First-principles data

According to DFT-r2SCAN, CoCrP2Sr (I-4m2) has a field gradient Vzz (Sr) of -3.26 ×10²¹ V/m², a field gradient's asymmetry (Sr) of 0.00, a quadrupole coupling size (Sr) of 24.1 MHz, a highest NQR line (Sr) of 4.01 MHz, a field gradient Vzz (Cr) of 2.61 ×10²¹ V/m² and a field gradient's asymmetry (Cr) of 0.00.